Relaxed structures from a DFT study of interstitial H in amorphous In-Sn-Zn oxide (In:Sn:Zn = 4:1:1)

They can include metastable forms and reference structures, such as a clean host or a free molecule. Learned potentials proposed many of the starting structures, and made any amorphous part.

A periodic cell (HIn40O90Sn10Zn10, charge -1), relaxed in r2SCAN:
151
Lattice="12.444 0 0 0 12.444 0 0 0 12.444" pbc="T T T"
O 10.331 8.878 0.285
In 3.776 11.479 0.282
In 0.382 1.9 0.432
O 6.029 7.403 0.399
In 7.084 3.09 0.731
O 3.697 9.47 0.724
In 11.579 10.658 0.741
In 2.089 8.215 0.813
Zn 10.443 3.946 0.989
O 9.89 5.768 1.006
In 7.933 6.454 1.035
O 0.538 6.876 1.03
O 11.326 0.298 1.091
In 1.567 5.054 1.145
In 4.816 5.734 1.071
O 7.389 10.591 1.087
O 9.008 2.648 1.369
In 5.686 9.252 1.387
O 0.879 9.91 1.534
O 12.273 3.667 1.624
In 3.844 1.968 1.719
Zn 8.992 9.572 1.68
O 1.774 1.243 1.89
O 5.934 1.899 1.92
O 3.513 4.058 1.873
O 6.798 4.863 1.966
O 3.423 6.944 2.002
O 4.985 11.432 2.012
In 6.808 0.021 2.066
O 7.845 8.138 2.28
O 10.476 10.317 2.716
O 8.732 0.234 2.935
Zn 10.748 0.047 3.084
Zn 8.844 2.223 3.223
O 1.349 5.177 3.299
O 5.482 9.111 3.499
O 1.672 8.148 3.595
Sn 1.022 9.996 3.563
O 2.631 11.154 3.593
O 3.774 1.118 3.688
In 12.293 3.693 3.693
O 0.095 11.872 3.704
Sn 1.822 0.586 3.797
O 10.756 2.281 3.809
O 5.652 6.498 3.792
In 3.105 4.256 4.006
In 3.746 7.616 3.984
Sn 6.674 4.735 4.147
O 8.256 6.164 4.12
Sn 7.079 7.918 4.194
In 4.627 10.977 4.173
O 6.417 12.3 4.247
O 5.024 3.557 4.322
Zn 10.261 9.207 4.335
Zn 0.58 6.656 4.428
O 1.546 2.614 4.484
O 7.743 3.005 4.554
O 11.19 7.548 4.669
O 8.285 9.493 4.733
In 8.331 11.635 4.834
In 5.267 1.599 5.078
O 10.227 0.028 5.191
O 11.78 5.018 5.181
O 3.286 5.942 5.207
In 9.87 5.866 5.35
O 3.721 9.224 5.477
O 0.668 9.893 5.593
O 1.414 0.273 5.849
In 10.222 2.091 5.835
O 6.804 4.982 6.149
In 11.843 11.478 6.099
O 4.655 11.988 6.074
O 6.569 7.995 6.226
O 10.476 9.809 6.269
O 1.152 7.104 6.399
O 3.486 2.035 6.568
Sn 1.492 2.278 6.572
O 9.699 4.084 6.556
O 11.989 2.334 6.811
In 11.569 8.039 6.776
O 9.447 7.336 6.877
In 2.101 8.94 6.877
Zn 5 8.962 6.919
O 8.019 11.398 6.945
O 6.158 1.867 6.995
In 7.745 3.345 7.027
O 1.487 4.211 7.061
Sn 2.686 5.842 7.141
Zn 11.855 4.415 7.218
In 8.349 9.183 7.221
In 2.996 12.271 7.281
O 8.933 1.572 7.429
O 4.407 4.894 7.604
In 6.148 6.257 7.644
In 6.152 12.224 7.688
O 3.654 7.595 7.811
O 11.291 12.171 8.002
O 11.441 6.167 8.07
O 5.749 10.206 8.149
In 4.489 2.901 8.186
O 2.578 10.454 8.287
O 1.637 1.118 8.372
O 0.358 8.825 8.416
Sn 9.294 12.283 8.472
O 7.779 4.856 8.637
O 7.587 7.681 8.72
In 9.359 6.413 8.819
O 4.353 0.284 8.934
O 9.423 10.27 8.929
In 12.12 1.211 9.201
O 11.991 3.332 9.224
O 1.973 5.871 9.159
O 5.99 2.917 9.603
In 0.189 7.064 9.614
O 7.476 12.342 9.564
In 4.401 10.525 9.713
O 3.073 3.064 9.827
O 5.48 6.079 9.777
O 10.016 1.187 9.973
In 1.193 10.052 10.002
H 9.903 5.11 10.103
In 10.112 3.378 10.228
In 1.163 4.162 10.228
In 3.469 7.005 10.197
O 10.539 7.683 10.278
In 2.755 0.992 10.368
Zn 7.092 1.601 10.42
Sn 6.769 4.627 10.412
O 4.702 8.616 10.431
In 6.604 7.797 10.648
Sn 9.994 9.582 10.736
O 1.694 8.202 10.929
O 2.69 11.28 10.864
O 0.742 1.005 10.999
O 11.884 10.375 11.049
O 12.271 5.601 11.074
O 7.948 9.332 11.104
O 8.101 3.214 11.165
O 7.832 6.115 11.331
O 5.49 11.152 11.429
Zn 3.708 3.827 11.511
Sn 7.448 11.243 11.53
O 9.487 11.378 11.732
O 3.267 5.76 11.936
O 10.965 2.69 11.985
O 1.76 3.481 12.144
O 5.562 4.147 12.081
O 7.53 0.747 12.27
In 9.709 1.012 12.32
O 3.774 1.091 12.255
In 11.222 6.917 12.376

A periodic cell (HIn40O90Sn10Zn10, charge -1), relaxed in HSE06:
151
Lattice="12.444 0 0 0 12.444 0 0 0 12.444" pbc="T T T"
O 10.352 8.876 0.263
In 3.783 11.425 0.263
In 0.37 1.89 0.428
O 6.038 7.413 0.419
In 7.075 3.108 0.746
In 11.579 10.65 0.717
O 3.674 9.427 0.75
Zn 10.429 3.944 0.987
In 4.826 5.728 1.048
O 9.9 5.781 0.965
In 7.94 6.454 1.04
O 0.575 6.862 0.986
O 11.307 0.277 1.077
In 1.546 5.016 1.113
O 7.37 10.575 1.079
In 2.091 8.211 1.176
O 8.985 2.655 1.37
In 5.673 9.236 1.415
O 12.261 3.658 1.622
O 0.855 9.956 1.585
In 3.826 1.952 1.705
Zn 8.99 9.564 1.661
O 3.501 4.039 1.844
O 1.74 1.288 1.922
O 5.915 1.869 1.858
O 6.787 4.885 1.976
O 4.978 11.405 2.008
In 6.791 0.008 2.066
O 3.519 6.91 2.102
O 7.874 8.117 2.301
O 10.475 10.315 2.699
O 8.704 0.229 2.945
Zn 10.729 0.004 3.074
Zn 8.853 2.219 3.227
O 1.348 5.182 3.263
O 1.716 8.211 3.506
O 5.511 9.117 3.523
Sn 1.032 10.064 3.596
O 2.638 11.202 3.617
O 3.765 1.159 3.683
In 12.302 3.689 3.688
O 0.098 11.909 3.731
Sn 1.821 0.628 3.816
O 10.751 2.304 3.828
O 5.688 6.512 3.88
In 3.11 4.269 3.965
In 3.802 7.605 4.059
Sn 6.679 4.742 4.172
O 8.266 6.164 4.151
Sn 7.109 7.923 4.214
In 4.63 10.979 4.18
O 6.399 12.306 4.246
O 5.023 3.573 4.314
Zn 10.261 9.209 4.327
Zn 0.599 6.659 4.416
O 1.555 2.645 4.502
O 7.736 3.025 4.538
O 11.21 7.558 4.666
O 8.292 9.507 4.732
In 8.308 11.645 4.845
In 5.239 1.614 5.091
O 11.781 5.028 5.149
O 10.212 0.023 5.186
O 3.255 5.923 5.199
In 9.885 5.864 5.35
O 3.714 9.225 5.476
O 0.674 9.916 5.585
In 10.24 2.084 5.843
O 1.423 0.304 5.853
In 11.819 11.476 6.105
O 4.637 12.008 6.069
O 6.804 4.968 6.169
O 6.595 8.009 6.246
O 10.483 9.806 6.263
O 1.165 7.114 6.371
O 9.698 4.08 6.533
O 3.485 2.049 6.598
Sn 1.498 2.291 6.588
O 12.002 2.375 6.787
In 11.571 8.036 6.762
O 9.465 7.336 6.875
In 2.092 8.943 6.886
Zn 4.999 8.946 6.927
O 8.005 11.395 6.949
O 6.156 1.868 6.989
In 7.756 3.34 7.018
O 1.499 4.219 7.073
Sn 2.696 5.846 7.144
Zn 11.867 4.426 7.184
In 8.371 9.181 7.226
In 2.99 12.283 7.29
O 8.929 1.569 7.409
O 4.417 4.908 7.597
In 6.179 6.245 7.662
In 6.135 12.23 7.686
O 3.632 7.603 7.783
O 11.267 12.209 7.98
O 11.45 6.162 8.06
O 5.713 10.229 8.137
In 4.493 2.927 8.194
O 2.559 10.466 8.27
O 1.62 1.119 8.376
O 0.332 8.837 8.362
Sn 9.277 12.294 8.467
O 7.8 4.849 8.644
O 7.611 7.669 8.725
In 9.379 6.41 8.813
O 4.338 0.272 8.939
O 9.426 10.286 8.923
In 12.118 1.189 9.228
O 11.99 3.295 9.249
O 1.998 5.852 9.154
O 5.995 2.927 9.599
In 0.209 7.068 9.58
O 7.471 12.344 9.553
In 4.392 10.514 9.706
O 3.077 3.043 9.832
O 5.493 6.073 9.776
O 10.005 1.184 9.963
In 1.189 10.033 9.983
H 9.899 5.095 10.111
In 10.116 3.365 10.24
In 1.157 4.163 10.201
In 3.441 7.026 10.238
O 10.542 7.692 10.259
In 2.75 0.974 10.374
Zn 7.093 1.6 10.423
Sn 6.781 4.626 10.411
O 4.719 8.602 10.404
In 6.611 7.787 10.647
Sn 9.996 9.582 10.721
O 1.67 8.177 10.782
O 2.692 11.251 10.851
O 0.743 0.979 11.012
O 12.273 5.611 11.044
O 11.883 10.372 11.03
O 7.952 9.33 11.084
O 8.094 3.212 11.173
O 7.809 6.11 11.35
O 5.492 11.133 11.417
Zn 3.705 3.845 11.493
Sn 7.445 11.227 11.527
O 9.479 11.362 11.722
O 10.947 2.662 11.994
O 3.282 5.757 11.953
O 1.732 3.479 12.113
O 5.571 4.146 12.077
O 7.541 0.718 12.258
O 3.716 1.031 12.279
In 9.694 0.995 12.319
In 11.244 6.92 12.345

A periodic cell (HIn40O90Sn10Zn10, charge -1), relaxed in r2SCAN:
151
Lattice="12.444 0 0 0 12.444 0 0 0 12.444" pbc="T T T"
O 10.329 8.89 0.309
In 3.779 11.489 0.264
In 0.346 1.897 0.44
O 6.007 7.397 0.389
In 7.05 3.157 0.82
O 3.698 9.494 0.765
In 11.586 10.674 0.761
In 2.087 8.23 0.857
Zn 10.407 3.952 0.966
O 9.871 5.784 1.036
In 7.908 6.459 1.041
O 11.298 0.318 1.091
In 1.497 5.05 1.097
In 4.783 5.721 1.055
O 0.523 6.909 1.074
O 7.392 10.575 1.097
O 8.974 2.677 1.425
In 5.689 9.242 1.386
O 0.893 9.942 1.548
O 12.232 3.647 1.627
In 3.846 1.941 1.728
Zn 8.996 9.569 1.722
O 1.787 1.249 1.902
O 3.478 4.035 1.859
In 6.859 0.043 2.025
O 5.937 1.932 2.026
O 6.732 4.936 2.031
O 3.452 6.96 2.024
O 4.996 11.537 1.975
O 7.812 8.14 2.276
O 10.497 10.333 2.718
O 8.735 0.267 2.974
Zn 10.748 0.056 3.095
Zn 8.806 2.263 3.28
O 1.288 5.185 3.258
O 5.485 9.208 3.5
O 1.646 8.157 3.578
Sn 1.023 10.016 3.585
O 2.634 11.176 3.592
In 12.251 3.706 3.703
O 0.106 11.892 3.698
Sn 1.832 0.605 3.814
O 3.82 1.121 3.758
O 10.706 2.31 3.838
In 3.033 4.269 3.97
O 5.641 6.602 3.951
In 3.719 7.626 4.004
In 4.639 11.114 4.087
O 8.233 6.216 4.19
Sn 7.081 8.02 4.207
Sn 6.642 4.854 4.271
O 6.435 12.361 4.262
O 4.973 3.713 4.366
Zn 0.573 6.665 4.435
Zn 10.293 9.229 4.355
O 1.517 2.615 4.498
O 7.556 2.995 4.555
O 8.333 9.557 4.631
O 11.186 7.553 4.697
In 5.519 1.78 4.883
In 8.345 11.654 4.864
O 10.258 0.018 5.201
O 11.787 5.027 5.218
O 3.18 5.936 5.188
In 9.873 5.893 5.395
O 3.667 9.155 5.475
O 0.691 9.89 5.62
O 1.41 0.244 5.857
In 10.222 2.061 5.868
In 11.854 11.465 6.144
O 6.574 8.195 6.231
O 4.706 11.624 6.174
O 6.822 5.081 6.32
O 10.482 9.813 6.292
O 1.131 7.097 6.439
O 9.646 4.049 6.468
O 3.471 1.921 6.578
Sn 1.487 2.232 6.596
Zn 5.091 9.447 6.705
O 11.982 2.302 6.847
In 11.569 8.049 6.814
O 6.139 1.858 6.928
O 9.465 7.353 6.943
In 2.142 8.89 6.908
O 8.026 11.387 6.961
In 7.73 3.358 7.128
O 1.454 4.158 7.096
Sn 2.636 5.788 7.14
Zn 11.846 4.395 7.24
In 8.318 9.168 7.326
In 3.025 12.246 7.26
O 8.892 1.542 7.415
O 4.345 4.814 7.542
In 5.838 6.465 7.581
In 6.172 12.254 7.708
O 3.739 7.459 7.809
O 11.273 12.167 8.039
O 11.44 6.141 8.111
In 4.47 2.848 8.162
O 5.884 10.201 8.258
O 2.631 10.41 8.3
O 1.605 1.057 8.392
O 0.378 8.816 8.443
Sn 9.28 12.283 8.497
O 7.548 7.561 8.721
O 4.364 0.278 8.924
O 8.197 4.529 8.878
In 9.378 6.379 8.885
O 9.408 10.259 8.957
In 12.075 1.242 9.223
O 11.915 3.36 9.236
O 1.949 5.845 9.164
O 6.035 2.898 9.526
In 0.194 7.058 9.649
O 7.468 12.348 9.597
O 5.498 5.999 9.727
In 4.417 10.486 9.713
O 3.062 3.045 9.822
O 9.965 1.218 9.969
In 1.203 10.045 10.02
In 9.979 3.453 10.199
In 1.125 4.137 10.223
In 3.452 6.964 10.201
O 10.557 7.693 10.306
In 2.728 0.979 10.356
Sn 6.783 4.582 10.41
H 10.069 5.231 10.375
O 4.696 8.564 10.426
Zn 7.053 1.586 10.485
In 6.598 7.758 10.647
Sn 10.004 9.585 10.765
O 1.714 8.201 10.948
O 2.7 11.28 10.858
O 0.717 1.006 11.011
O 7.951 9.298 11.105
O 11.894 10.377 11.07
O 12.366 5.633 11.161
O 8.035 3.168 11.289
O 7.804 6.086 11.347
O 5.489 11.105 11.436
Zn 3.678 3.784 11.526
Sn 7.447 11.211 11.53
O 9.479 11.388 11.721
O 3.246 5.736 11.939
O 10.915 2.712 11.959
O 1.728 3.459 12.136
O 5.537 4.128 12.08
O 3.789 1.109 12.238
O 7.5 0.701 12.324
In 9.678 1.041 12.307
In 11.213 6.925 12.406

A periodic cell (HIn40O90Sn10Zn10, charge -1), relaxed in HSE06:
151
Lattice="12.444 0 0 0 12.444 0 0 0 12.444" pbc="T T T"
In 3.798 11.418 0.24
O 10.349 8.872 0.281
In 0.344 1.885 0.448
O 5.998 7.391 0.404
In 11.601 10.65 0.738
In 7.046 3.167 0.83
O 3.686 9.44 0.804
Zn 10.41 3.944 0.974
In 4.796 5.699 1.05
O 9.892 5.79 0.994
In 7.923 6.442 1.043
O 0.573 6.886 1.009
O 11.297 0.292 1.072
In 1.496 5.013 1.086
O 7.374 10.545 1.074
In 2.095 8.217 1.245
O 8.958 2.682 1.41
In 5.69 9.21 1.424
O 12.238 3.638 1.633
O 0.887 9.983 1.613
In 3.844 1.913 1.715
Zn 8.991 9.554 1.715
O 3.469 4.004 1.841
O 1.772 1.287 1.936
In 6.864 0.022 2.004
O 5.936 1.904 1.985
O 6.735 4.949 2.038
O 5.001 11.523 1.965
O 3.54 6.906 2.136
O 7.814 8.108 2.271
O 10.516 10.337 2.663
O 8.721 0.263 2.959
Zn 10.735 0.006 3.07
O 1.292 5.195 3.243
Zn 8.819 2.256 3.264
O 1.685 8.208 3.521
O 5.501 9.22 3.526
Sn 1.055 10.082 3.635
O 2.656 11.234 3.623
In 12.261 3.72 3.709
O 0.117 11.934 3.736
Sn 1.847 0.655 3.837
O 3.833 1.167 3.762
O 10.685 2.389 3.856
In 3.04 4.267 3.941
O 5.686 6.628 4.031
In 3.772 7.595 4.092
In 4.665 11.141 4.077
O 8.25 6.237 4.242
Sn 7.119 8.046 4.222
O 4.987 3.748 4.345
Sn 6.661 4.88 4.305
Zn 10.303 9.257 4.327
O 6.443 12.379 4.262
O 1.528 2.642 4.522
O 7.548 3.016 4.523
Zn 0.582 6.662 4.473
O 8.345 9.61 4.482
O 11.197 7.579 4.727
In 5.579 1.824 4.83
In 8.356 11.658 4.871
O 10.239 0.078 5.178
O 11.773 5.049 5.198
O 3.152 5.903 5.192
In 9.885 5.942 5.448
O 3.639 9.135 5.482
O 0.734 9.935 5.623
O 1.416 0.272 5.865
In 10.21 2.105 5.87
In 11.862 11.531 6.108
O 6.601 8.247 6.228
O 10.532 9.909 6.192
O 4.7 11.585 6.179
O 6.8 5.079 6.349
O 9.615 4.085 6.469
O 1.139 7.098 6.45
O 3.446 1.907 6.632
Sn 1.48 2.237 6.629
Zn 5.082 9.458 6.68
O 11.98 2.348 6.807
In 11.52 8.15 6.807
O 6.132 1.862 6.897
In 2.127 8.883 6.916
O 9.446 7.464 6.987
O 8.02 11.4 6.959
O 1.456 4.16 7.112
Sn 2.638 5.78 7.148
In 7.721 3.37 7.16
Zn 11.859 4.414 7.207
In 3.023 12.243 7.261
O 8.885 1.565 7.412
O 4.332 4.794 7.544
In 8.143 9.183 7.498
In 5.801 6.435 7.624
In 6.165 12.263 7.685
O 3.761 7.431 7.775
O 11.252 12.21 8.011
O 11.407 6.145 8.071
In 4.471 2.847 8.169
O 5.936 10.184 8.241
O 2.651 10.394 8.282
O 1.581 1.03 8.409
O 0.332 8.853 8.385
Sn 9.273 12.298 8.477
O 7.489 7.51 8.751
O 4.37 0.225 8.916
O 8.183 4.554 8.886
In 9.373 6.384 8.869
O 9.405 10.27 8.947
O 1.963 5.817 9.159
In 12.071 1.205 9.272
O 11.923 3.31 9.258
O 6.054 2.894 9.502
In 0.191 7.056 9.575
O 7.472 12.341 9.578
In 4.433 10.464 9.683
O 3.068 2.999 9.833
O 5.473 5.963 9.761
O 9.955 1.208 9.972
In 1.205 10.025 9.996
In 9.999 3.442 10.224
In 1.115 4.137 10.206
In 3.405 6.975 10.252
O 10.541 7.694 10.27
In 2.72 0.945 10.367
Sn 6.784 4.569 10.415
H 10.053 5.213 10.375
O 4.695 8.544 10.39
Zn 7.079 1.578 10.472
In 6.571 7.726 10.687
O 1.672 8.161 10.758
Sn 10.006 9.576 10.752
O 2.711 11.242 10.838
O 0.72 0.968 11.039
O 12.34 5.641 11.098
O 7.945 9.286 11.057
O 11.897 10.364 11.052
O 8.029 3.159 11.286
O 7.774 6.066 11.375
O 5.496 11.078 11.409
Zn 3.671 3.799 11.508
Sn 7.448 11.185 11.516
O 9.473 11.359 11.707
O 10.909 2.679 11.973
O 3.255 5.725 11.97
O 1.701 3.458 12.11
O 5.54 4.104 12.083
O 7.519 0.662 12.311
O 3.743 1.035 12.262
In 9.677 1.012 12.303
In 11.241 6.92 12.365
